{"compound": "polar o-phase of ZrO2 (space group Pca2_1) doped with V at 12.5% of cation sites and charge-balanced by vacancies on 3.12% of cation sites", "system": "fully relaxed at zero stress, one Zr27V4O64 special quasirandom structure, uniform switching path that exchanges the polar and spacer layers", "method": "LDA", "remark": "the same calculation in r2SCAN+rVV10 missed its lab check; real films switch at far lower fields", "forward-switching intrinsic E_c, from the steepest gradient of the energy–polarization path [MV/cm]": 8.7, "intrinsic coercive field from the maximum slope of the switching path, backward [MV/cm]": 8.9}
{"compound": "wurtzite AlN alloyed with Ca and Zr at 25% and 25% of the cation sites, respectively", "system": "stress-free, single Al24Ca12Zr12N48 special quasirandom structure, collective polarization reversal through the hexagonal-BN-like intermediate", "method": "r²SCAN", "remark": "the same calculation in r2SCAN+rVV10 missed its lab check; real films switch at far lower fields", "forward-switching intrinsic E_c, from the steepest gradient of the energy–polarization path [MV/cm]": 14.0, "intrinsic coercive field from the maximum slope of the switching path, backward [MV/cm]": 13.5}
{"compound": "O-deficient orthorhombic Pca2_1 HfO2 with uncompensated vacancies on 3.12% of the O sites", "system": "homogeneous switching, Pca2_1 → Pbcm → Pca2_1 with O crossing the cation planes, stress-free Hf32O62 cell", "method": "r²SCAN", "remark": "the same calculation in r2SCAN+rVV10 missed its lab check; real films switch at far lower fields", "forward-switching intrinsic E_c, from the steepest gradient of the energy–polarization path [MV/cm]": 17.2, "intrinsic coercive field from the maximum slope of the switching path, backward [MV/cm]": 17.2}
{"compound": "Pca2₁ HfO2 with 3.12% Te on the cation sites", "system": "unstressed, one Hf31TeO64 SQS, uniform polarization inversion, polar → tetragonal → reversed polar", "method": "r²SCAN+rVV10", "remark": "this method missed its lab check; real films switch at far lower fields", "forward-switching intrinsic E_c, from the steepest gradient of the energy–polarization path [MV/cm]": 23.1, "intrinsic coercive field from the maximum slope of the switching path, backward [MV/cm]": 23.1}
{"compound": "polar Pca2₁ Hf0.5Zr0.5O2 containing Gd on 6.25% of cation sites together with compensating O-site vacancies on 1.56% of O sites", "system": "biaxially strained (0%) (001) film, single Hf15Zr15Gd2O63 SQS, coherent polarization reversal through the tetragonal structure", "method": "LDA", "remark": "the same calculation in r2SCAN+rVV10 missed its lab check; real films switch at far lower fields", "forward-switching intrinsic E_c, from the steepest gradient of the energy–polarization path [MV/cm]": 9.8, "intrinsic coercive field from the maximum slope of the switching path, backward [MV/cm]": 6.5}
{"compound": "wurtzite ZnO with Cd on 8.33% of the cation sites", "system": "stress-free, one quasi-random Zn44Cd4O48 cell, uniform polarization reversal through the layered hexagonal structure", "method": "PBEsol", "remark": "the same calculation in r2SCAN+rVV10 missed its lab check; real films switch at far lower fields", "forward-switching intrinsic E_c, from the steepest gradient of the energy–polarization path [MV/cm]": 19.1, "intrinsic coercive field from the maximum slope of the switching path, backward [MV/cm]": 18.5}
{"compound": "Y-substituted wurtzite Al0.83Sc0.17N (4.17% cation-site substitution)", "system": "stress-free, single Al38Sc8Y2N48 special quasirandom structure, collective polarization reversal through the hexagonal-BN-like intermediate", "method": "LDA", "remark": "the same calculation in r2SCAN+rVV10 missed its lab check; real films switch at far lower fields", "forward-switching intrinsic E_c, from the steepest gradient of the energy–polarization path [MV/cm]": 17.2, "intrinsic coercive field from the maximum slope of the switching path, backward [MV/cm]": 17.2}
{"compound": "Pca2₁ ZrO2 with 18.8% Ce on the cation sites", "system": "unstressed, one Zr26Ce6O64 SQS, uniform polarization inversion, polar → tetragonal → reversed polar", "method": "LDA", "remark": "the same calculation in r2SCAN+rVV10 missed its lab check; real films switch at far lower fields", "forward-switching intrinsic E_c, from the steepest gradient of the energy–polarization path [MV/cm]": 8.0, "intrinsic coercive field from the maximum slope of the switching path, backward [MV/cm]": 8.3}
{"compound": "Si-doped, O-deficient polar orthorhombic Pca2_1 HfO2 with Si on 3.12% of cation sites and uncompensated vacancies on 3.12% of O sites", "system": "fully relaxed at zero stress, one Hf31SiO62 special quasirandom structure, uniform switching path that exchanges the polar and spacer layers", "method": "LDA", "remark": "the same calculation in r2SCAN+rVV10 missed its lab check; real films switch at far lower fields", "forward-switching intrinsic E_c, from the steepest gradient of the energy–polarization path [MV/cm]": 19.7, "intrinsic coercive field from the maximum slope of the switching path, backward [MV/cm]": 9.7}
{"compound": "Pca2₁ HfO2 with 6.25% Ti on the cation sites", "system": "(111) epitaxial film, biaxial strain of +1%, alloy modelled by one Hf30Ti2O64 SQS, spatially uniform switching by oxygen transit through the metal planes, via Pbcm", "method": "PBEsol", "remark": "the same calculation in r2SCAN+rVV10 missed its lab check; real films switch at far lower fields", "forward-switching intrinsic E_c, from the steepest gradient of the energy–polarization path [MV/cm]": 16.9, "intrinsic coercive field from the maximum slope of the switching path, backward [MV/cm]": 17.7}
{"compound": "cation–anion codoped Pca2₁ ZrO2 (Sc on 3.12% of cation sites, F on 1.56% of anion sites)", "system": "fully relaxed at zero stress, one Zr31ScO63F special quasirandom structure, uniform switching path that exchanges the polar and spacer layers", "method": "r²SCAN+rVV10", "remark": "this method missed its lab check; another path to the same state is lower; real films switch at far lower fields", "forward-switching intrinsic E_c, from the steepest gradient of the energy–polarization path [MV/cm]": 17.7, "intrinsic coercive field from the maximum slope of the switching path, backward [MV/cm]": 14.4}
{"compound": "cation–anion codoped Pca2₁ Hf0.5Zr0.5O2 (Sc on 6.25% of cation sites, F on 3.12% of anion sites)", "system": "fully relaxed, one Hf15Zr15Sc2O62F2 SQS, uniform shift-across (SA) switching path through Pbcm, O passing through the cation planes", "method": "LDA", "remark": "the same calculation in r2SCAN+rVV10 missed its lab check; real films switch at far lower fields", "forward-switching intrinsic E_c, from the steepest gradient of the energy–polarization path [MV/cm]": 15.8, "intrinsic coercive field from the maximum slope of the switching path, backward [MV/cm]": 15.8}
{"compound": "Yb-substituted wurtzite GaN (4.17% cation-site substitution)", "system": "stress-free, single Ga46Yb2N48 special quasirandom structure, collective polarization reversal through the hexagonal-BN-like intermediate", "method": "r²SCAN+rVV10", "remark": "this method missed its lab check; real films switch at far lower fields", "forward-switching intrinsic E_c, from the steepest gradient of the energy–polarization path [MV/cm]": 38.7, "intrinsic coercive field from the maximum slope of the switching path, backward [MV/cm]": 38.6}
{"compound": "polar orthorhombic HfO2 (space group Pca2_1) with 6.25% of the cations replaced by Y and 6.25% by Nb", "system": "fully relaxed, one Hf28Y2Nb2O64 SQS, uniform shift-across (SA) switching path through Pbcm, O passing through the cation planes", "method": "r²SCAN", "remark": "the same calculation in r2SCAN+rVV10 missed its lab check; real films switch at far lower fields", "forward-switching intrinsic E_c, from the steepest gradient of the energy–polarization path [MV/cm]": 18.2, "intrinsic coercive field from the maximum slope of the switching path, backward [MV/cm]": 18.0}
{"compound": "Pca2_1 Hf0.5Zr0.5O2:(Al,Ce) with 6.25% Al and 3.12% Ce on the cation sublattice and 1.56% charge-compensating V_O on the O sublattice", "system": "fully relaxed at zero stress, one Zr15Hf14Al2CeO63 special quasirandom structure, uniform switching path that exchanges the polar and spacer layers", "method": "r²SCAN", "remark": "the same calculation in r2SCAN+rVV10 missed its lab check; real films switch at far lower fields", "forward-switching intrinsic E_c, from the steepest gradient of the energy–polarization path [MV/cm]": 10.0, "intrinsic coercive field from the maximum slope of the switching path, backward [MV/cm]": 8.6}
{"compound": "polar orthorhombic (Pca21) HfO2 with V on 12.5% of the cation sites and N on 6.25% of the anion sites", "system": "stress-free, one quasi-random Hf28V4O60N4 cell, uniform polarization reversal through the tetragonal structure", "method": "PBEsol", "remark": "the same calculation in r2SCAN+rVV10 missed its lab check; the tetragonal structure is distorted; real films switch at far lower fields", "forward-switching intrinsic E_c, from the steepest gradient of the energy–polarization path [MV/cm]": 36.9, "intrinsic coercive field from the maximum slope of the switching path, backward [MV/cm]": 19.6}
{"compound": "Pca2₁ HfO2 with 25% Ce on the cation sites", "system": "unstressed, one Hf24Ce8O64 SQS, uniform polarization inversion, polar → tetragonal → reversed polar", "method": "LDA", "remark": "the same calculation in r2SCAN+rVV10 missed its lab check; the tetragonal structure is distorted; real films switch at far lower fields", "forward-switching intrinsic E_c, from the steepest gradient of the energy–polarization path [MV/cm]": 5.9, "intrinsic coercive field from the maximum slope of the switching path, backward [MV/cm]": 5.5}
{"compound": "Pca2_1 Hf0.5Zr0.5O2:(Y,Sc) with 6.25% Y and 6.25% Sc on the cation sublattice and 3.12% charge-compensating V_O on the O sublattice", "system": "unstressed, one Hf14Zr14Y2Sc2O62 SQS, uniform polarization inversion, polar → tetragonal → reversed polar", "method": "PBEsol", "remark": "the same calculation in r2SCAN+rVV10 missed its lab check; the polar phase is strongly distorted; probably an upper bound; real films switch at far lower fields", "forward-switching intrinsic E_c, from the steepest gradient of the energy–polarization path [MV/cm]": 6.0, "intrinsic coercive field from the maximum slope of the switching path, backward [MV/cm]": 4.4}
{"compound": "Ga-substituted wurtzite Al0.67Sc0.33N (16.7% cation-site substitution)", "system": "uniform switching path through layered-hexagonal, (0001) film, ε_biax = +1%, one quasirandom Al24Sc16Ga8N48 cell", "method": "LDA", "remark": "the same calculation in r2SCAN+rVV10 missed its lab check; real films switch at far lower fields", "forward-switching intrinsic E_c, from the steepest gradient of the energy–polarization path [MV/cm]": 17.1, "intrinsic coercive field from the maximum slope of the switching path, backward [MV/cm]": 17.1}
{"compound": "Pca2_1 Hf0.5Zr0.5O2:(Al,Ga) with 3.12% Al and 3.12% Ga on the cation sublattice and 1.56% charge-compensating V_O on the O sublattice", "system": "fully relaxed, one Hf15Zr15AlGaO63 SQS, uniform shift-across (SA) switching path through Pbcm, O passing through the cation planes", "method": "PBEsol", "remark": "the same calculation in r2SCAN+rVV10 missed its lab check; real films switch at far lower fields", "forward-switching intrinsic E_c, from the steepest gradient of the energy–polarization path [MV/cm]": 16.5, "intrinsic coercive field from the maximum slope of the switching path, backward [MV/cm]": 15.1}
{"compound": "cation–anion codoped Pca2₁ ZrO2 (Al on 6.25% of cation sites, F on 3.12% of anion sites)", "system": "unstressed, one Zr30Al2O62F2 SQS, uniform polarization inversion, polar → tetragonal → reversed polar", "method": "LDA", "remark": "the same calculation in r2SCAN+rVV10 missed its lab check; real films switch at far lower fields", "forward-switching intrinsic E_c, from the steepest gradient of the energy–polarization path [MV/cm]": 11.0, "intrinsic coercive field from the maximum slope of the switching path, backward [MV/cm]": 7.0}
{"compound": "polar orthorhombic (Pca21) ZrO2 with Sn on 6.25% of the cation sites and uncompensated vacancies on 1.56% of the O sites", "system": "stress-free, one quasi-random Zr30Sn2O63 cell, uniform polarization reversal with oxygen crossing the cation planes, through Pbcm", "method": "r²SCAN", "remark": "the same calculation in r2SCAN+rVV10 missed its lab check; real films switch at far lower fields", "forward-switching intrinsic E_c, from the steepest gradient of the energy–polarization path [MV/cm]": 13.8, "intrinsic coercive field from the maximum slope of the switching path, backward [MV/cm]": 13.1}
{"compound": "polar Pca2₁ Hf0.5Zr0.5O2 containing Sr on 3.12% of cation sites together with compensating O-site vacancies on 1.56% of O sites", "system": "unstressed, one Zr16Hf15SrO63 SQS, uniform polarization inversion, polar → tetragonal → reversed polar", "method": "r²SCAN+rVV10", "remark": "this method missed its lab check; real films switch at far lower fields", "forward-switching intrinsic E_c, from the steepest gradient of the energy–polarization path [MV/cm]": 10.8, "intrinsic coercive field from the maximum slope of the switching path, backward [MV/cm]": 7.9}
{"compound": "wurtzite AlN alloyed with Zn and Ta at 25% and 12.5% of the cation sites, respectively", "system": "stress-free, single Al30Zn12Ta6N48 special quasirandom structure, collective polarization reversal through the hexagonal-BN-like intermediate", "method": "PBEsol", "remark": "the same calculation in r2SCAN+rVV10 missed its lab check; real films switch at far lower fields", "forward-switching intrinsic E_c, from the steepest gradient of the energy–polarization path [MV/cm]": 16.5, "intrinsic coercive field from the maximum slope of the switching path, backward [MV/cm]": 16.5}